Calculated properties

HISS+SOC run on BaAl2Sn3 (P6/mmm, no. 191) (remark: doubtful: the k-mesh, or the interpolation on it, may be too coarse) finished: D(E) averaged from about 0.2 eV below to about 0.2 eV above EF = 0.406 states/eV per atom
LDA run on BaCuZnGa2 (I-4m2, no. 119), fixed BaAuZnGa2 cell finished: D(E) averaged from about 0.2 eV below to about 0.2 eV above EF = 0.643 states/eV per atom